Computed values

gaseous MoO2F⁻, singlet, anion of: fluorodioxomolybdenum; PBE0-D3(BJ)//ωB97X-D3(BJ); electronic energy of the triplet relative to the singlet 0.06 eV